Formula & System & Functional & Remark & Shift in adsorption energy vs. the clean surface (positive if weaker) [eV] \\
\hline
Ti(CH3)Cl3 adsorbed on Si-terminated C54-TiSi2(111) precovered with 5.9 I per nm² & 1.36 nm² cell & optB88-vdW//rev-vdW-DF2 & the same calculation in rev-vdW-DF2 missed its lab check on clean surfaces; an adsorbed state may be short-lived; the layer has a lower arrangement that the search missed; it binds differently on the clean surface & 0.51 \\
SiH3Cl on Si-terminated Mo3Si(110) with 7.4 Br atoms per nm² preadsorbed & 1.35 nm² surface supercell & optB88-vdW//rev-vdW-DF2 & the same calculation in rev-vdW-DF2 missed its lab check on clean surfaces; it binds differently on the clean surface & 1.09 \\
SiH3SiHSiH3 adsorbed on Si-terminated tetragonal MoSi2(112) precovered with 2.4 (CH3)3CN per nm² & 1.65 nm² surface supercell & RPBE//rev-vdW-DF2 & the same calculation in rev-vdW-DF2 missed its lab check on clean surfaces; the layer rearranges into a higher form than its reference, and a lower one may exist; the clean surface's cell may differ in width & 1.23 \\
Zn(C2H5)2 on C2H5/Mo(110) at a precoverage of 3.6 C2H5/nm² & 1.12 nm² surface supercell & rev-vdW-DF2 & this method missed its lab check on clean surfaces; the layer rearranges into a higher form than its reference, and a lower one may exist; an adsorbed state may be short-lived; it may split as it lands & 0.30 \\